Simulation summary

Potassium impurity atoms dissolved in Al1 Os1 in Pm3̄m, no. 221 (element-rich limits at μi = μi(pure element) or where a vacancy formation energy reaches zero, other compounds neglected) was studied in DFT-r2SCAN (remark: this method missed its lab check; this route is in doubt), where its equilibrium activation energy of diffusion by Os vacancies, from its most stable site (Os-rich) equals 3.87 eV and its equilibrium activation energy of diffusion by Os vacancies, from its most stable site (Al-rich) equals 2.99 eV.